DFT results

DD-RSH-CAM predicts that interstitial Cu in PbZrO3 (Pbam) (remark: this charge state isn't settled) has a distance from the Cu atom to its nearest neighbour, O (charge +3) of 1.83 Å, a distance from the Cu atom to its nearest neighbour, O (charge +2) of 1.93 Å, a distance from the Cu atom to its nearest neighbour, O (charge +1) of 1.96 Å, a distance from the Cu atom to its nearest neighbour, O (charge -1) of 2.12 Å, a distance from the Cu atom to its nearest neighbour, O (charge -3) of 2.06 Å and a distance from the Cu atom to its nearest neighbour, O (charge -5) of 2.10 Å. r²SCAN predicts that Cu on Hf's site in HfZrO4 (Cmmm) (remark: this charge state isn't settled) has a distance from the Cu atom to its nearest neighbour, O (charge +2) of 1.86 Å and a displacement of the Cu atom from the lattice site (charge +2) of 0.23 Å.